Crystal & Space group & Method & Result \\
\hline
V$_4$O$_5$(PO$_4$)$_2$ & P1 & r2SCAN+U & electron effective mass along [1$\bar{1}$0] 0.91 m_0; electron effective mass along a direction 15° from [110] 28 m_0 \\
sodium platinum fluoride (NaPtF$_5$) & C2/c & r²SCAN & electron effective mass along c 0.53 m_0 \\
Ti$_2$GdNaO$_6$ & Pmn2$_1$ & r²SCAN & effective electron mass in the a direction 0.70 m_0; electron effective mass along c 1.8 m_0; b-axis electron effective mass 1.8 m_0 \\
KMn3FeO8 & Cm & r2SCAN+U & b-axis electron effective mass 2.5 m_0; effective electron mass in the a direction 4.7 m_0 \\
ZnMn2F6 & P42/mnm & r2SCAN+U & in-plane electron effective mass m*$_{ab}$ 0.52 m_0; electron effective mass along c 0.49 m_0 \\
C$_2$H$_{10}$N$_{12}$O & P$\bar{1}$ & r2SCAN+rVV10 & effective electron mass in the a direction 2.5 m_0; electron effective mass along a direction 7° from [11$\bar{1}$] 40 m_0 \\
Sc$_7$BCl$_{12}$ & R3 & r²SCAN & in-plane electron effective mass m*$_{ab}$ 4.4 m_0; electron effective mass along c 3.5 m_0 \\
UCe$_3$Li$_3$Se$_8$ & R-3m & r2SCAN+rVV10 & in-plane electron effective mass m*$_{ab}$ 4.2 m_0; electron effective mass along c 42 m_0 \\
C$_{12}$H$_9$F$_3$N$_2$Si & P$\bar{1}$ & r2SCAN+rVV10 & m$_e$* at 17° from the (100) plane normal 1.6 m_0; electron effective mass along a direction 6° from [01$\bar{1}$] 3.3 m_0 \\
Na3Sr3GaP4 & P63mc & r2SCAN+rVV10 & in-plane electron effective mass m*$_{ab}$ 0.29 m_0; electron effective mass along c 0.39 m_0 \\
Li$_4$BaB$_2$N$_4$ & P$\bar{1}$ & r²SCAN & electron effective mass along a direction 21° from [110] 0.79 m_0; m$_e$* at 23° from the (100) plane normal 1.2 m_0; effective mass m$_n$* for electrons 12° away from the c axis 3.0 m_0 \\
rubidium lithium plutonium bromide (RbLiPu$_2$Br$_8$) & P2/m & r2SCAN+rVV10 & b-axis electron effective mass 2.5 m_0 \\